First-principles data

crystal	symmetry	case	method	result
Hf3TaN4	Pmm2	+2.25% uniaxial strain along [100]	DFT-r2SCAN	lattice constant a 3.163 Å; lattice constant b 5.431 Å; lattice constant c 5.339 Å; density 13.98 g/cm³; mean distance to the nearest neighbour 2.227 Å; shortest distance from Hf to its first shell of neighbours 2.233 Å
CuZr₂As₃	P-4m2	-	DFT-r2SCAN	lattice constant a 3.706 Å; lattice constant c 8.077 Å; density 7.048 g/cm³; mean distance to the nearest neighbour 2.691 Å; mean distance from Cu to its 8 nearest neighbours 2.757 Å
Zr3Ga	P63/mmc	-	DFT-r2SCAN	lattice constant a 6.148 Å; lattice constant c 5.047 Å; density 6.904 g/cm³; mean distance to the nearest neighbour 2.993 Å
L12 Ru₃Nb	-	-	DFT-r2SCAN	lattice constant a 3.872 Å; density 11.34 g/cm³; mean distance to the nearest neighbour 2.738 Å; shortest distance from Nb to its first shell of neighbours 2.738 Å; longest distance from Nb to its first shell of neighbours 2.738 Å
In5As4Sb	R3m	at 1 GPa	DFT-r2SCAN	lattice constant a 4.358 Å; lattice constant c 53.42 Å; density 5.643 g/cm³; mean distance to the nearest neighbour 2.645 Å; shortest distance from As to its first shell of neighbours 2.620 Å; longest distance from As to its first shell of neighbours 2.654 Å
ZnCuLa₂Si₂	Amm2	-	DFT-r2SCAN	lattice constant a 8.677 Å; lattice constant b 4.198 Å; lattice constant c 7.272 Å; density 5.804 g/cm³; mean distance to the nearest neighbour 2.681 Å; mean distance from Zn to its 3 nearest neighbours 2.424 Å
La₂BaO₄	Cmcm	-	DFT-r2SCAN	lattice constant a 3.632 Å; lattice constant b 12.04 Å; lattice constant c 11.79 Å; density 6.177 g/cm³; mean distance to the nearest neighbour 2.443 Å
iron(III) tantalate (FeTaO₄)	F222	-	DFT-r2SCAN	lattice constant a 5.453 Å; lattice constant b 5.454 Å; lattice constant c 9.924 Å; density 6.769 g/cm³; mean distance to the nearest neighbour 1.976 Å
AlIn₅P₄Sb₂	P3m1	+0.75% uniaxial strain along [1-100]	DFT-r2SCAN	lattice constant a 4.292 Å; lattice constant c 21.06 Å; density 4.814 g/cm³; mean distance to the nearest neighbour 2.570 Å; shortest distance from Al to its first shell of neighbours 2.363 Å; longest distance from Al to its first shell of neighbours 2.561 Å
Ti₃ZrHf₂N₆	C2/m	-	DFT-r2SCAN	lattice constant a 5.411 Å; lattice constant b 9.373 Å; lattice constant c 5.361 Å; density 8.766 g/cm³; mean distance to the nearest neighbour 2.170 Å; β of the conventional cell 109.7 °
CdKCs₂F₆	C2/m	-	DFT-PBEsol	lattice constant a 11.33 Å; lattice constant b 6.523 Å; lattice constant c 6.574 Å; density 4.452 g/cm³; mean distance to the nearest neighbour 2.361 Å; β of the conventional cell 125.3 °
VAl	Cm	-	DFT-r2SCAN	lattice constant a 9.449 Å; lattice constant b 3.253 Å; lattice constant c 5.791 Å; density 4.577 g/cm³; mean distance to the nearest neighbour 2.572 Å; β of the conventional cell 107.6 °
Cu₃K₂CsAs₂	R-3m	at 8 GPa	DFT-r2SCAN	lattice constant a 5.467 Å; lattice constant c 19.95 Å; density 5.320 g/cm³; mean distance to the nearest neighbour 2.665 Å; shortest distance from Cu to its first shell of neighbours 2.299 Å; longest distance from Cu to its first shell of neighbours 2.299 Å
Be₄CdS₂Se₃	Imm2	-	DFT-r2SCAN	lattice constant a 3.657 Å; lattice constant b 3.657 Å; lattice constant c 26.87 Å; density 4.155 g/cm³; mean distance to the nearest neighbour 2.232 Å; shortest distance from Cd to its first shell of neighbours 2.600 Å
SnSiO4	Cmmm	at 15 GPa	DFT-r2SCAN	lattice constant a 6.152 Å; lattice constant b 6.294 Å; lattice constant c 2.909 Å; density 6.216 g/cm³; mean distance to the nearest neighbour 1.803 Å; shortest distance from O to its first shell of neighbours 1.717 Å
ZnCaSrN₂	I4mm	-	DFT-HSE06	lattice constant a 3.728 Å; lattice constant c 12.70 Å; density 4.160 g/cm³; mean distance to the nearest neighbour 2.079 Å; mean distance from Ca to its 5 nearest neighbours 2.605 Å
BiYK₂S₄	P2/m	-	DFT-r2SCAN	lattice constant a 7.112 Å; lattice constant b 4.082 Å; lattice constant c 7.694 Å; density 3.937 g/cm³; mean distance to the nearest neighbour 2.888 Å; β of the conventional cell 107.7 °
ordered CdS₀.₂Te₀.₈	R3m	+0.8% uniaxial strain along [1-100]	DFT-HSE06	lattice constant a 4.570 Å; lattice constant c 55.63 Å; density 5.500 g/cm³; mean distance to the nearest neighbour 2.751 Å; shortest distance from Cd to its first shell of neighbours 2.549 Å; longest distance from Cd to its first shell of neighbours 2.838 Å
TlMgRbF₄	I4mm	+2.4% biaxial strain in the (001) plane	DFT-r2SCAN	lattice constant a 4.127 Å; lattice constant c 13.78 Å; density 5.519 g/cm³; mean distance to the nearest neighbour 2.240 Å; shortest distance from Tl to its first shell of neighbours 2.854 Å; strain normal to the (001) plane -1.878 %
RhIrLa	Imma	-	DFT-r2SCAN	lattice constant a 5.404 Å; lattice constant b 5.435 Å; lattice constant c 7.703 Å; density 12.74 g/cm³; mean distance to the nearest neighbour 2.864 Å
Mg2Zn3O5	I-4m2	-	DFT-r2SCAN	lattice constant a 3.228 Å; lattice constant c 22.72 Å; density 4.554 g/cm³; mean distance to the nearest neighbour 1.970 Å; shortest distance from Zn to its first shell of neighbours 1.976 Å; longest distance from Zn to its first shell of neighbours 1.981 Å
Zn₃Cd₂MgS₆	P3m1	-	DFT-r2SCAN	lattice constant a 3.944 Å; lattice constant c 19.54 Å; density 4.024 g/cm³; mean distance to the nearest neighbour 2.393 Å
zinc metagermanate (ZnGeO₃)	Amm2	-	DFT-HSE06	lattice constant a 3.011 Å; lattice constant b 5.577 Å; lattice constant c 8.565 Å; density 4.294 g/cm³; mean distance to the nearest neighbour 1.795 Å
ZnCu₂SiS₂Se₂	Fmm2	-	DFT-r2SCAN	lattice constant a 7.535 Å; lattice constant b 7.653 Å; lattice constant c 10.79 Å; density 4.725 g/cm³; mean distance to the nearest neighbour 2.252 Å